m-ZrO2 (010) slab in vacuum (P21/c, 6 cation layers), under +1.5% biaxial strain, clean surfaces
functional: HSE06 on r2SCAN+rVV10 geometries
remark: not checked against measurements
surface energy σ (mean of both faces, relative to the equally strained crystal): 1.40 J m⁻²
formation energy from unstrained monoclinic (P21/c) bulk: 407.8 meV per cation
excess energy of the equally strained parent bulk over the zero-strain bulk monoclinic polymorph (P21/c): 6.2 meV per cation
magnitude of the vacuum potential step across the slab: 0.00 eV

m-Hf0.5Zr0.5O2 (111) slab in vacuum (P21/c, 5 cation layers), Hf/Zr alternating plane by plane, after adsorption of 1 NH3 per side per 49 Å² cell
functional: r2SCAN on r2SCAN+rVV10 geometries
remark: not checked against measurements
surface energy σ (mean of both faces, relative to the crystal and free NH3 at 0 K): 0.94 J m⁻²
ΔE vs. bulk m-phase (P21/c) and free NH3 at 0 K: 286.5 meV per cation
ΔE_ads per NH3 vs. the bare slab (exothermic if negative): -1.448 eV

m-HfO2 (110) slab in vacuum (P21/c, 6 cation layers), clean surface
functional: r2SCAN+rVV10
remark: not checked against measurements
surface energy σ (mean of both faces): 1.89 J m⁻²
total energy relative to the bulk m-phase (P21/c): 743.5 meV per cation
magnitude of the vacuum potential step across the slab: 0.00 eV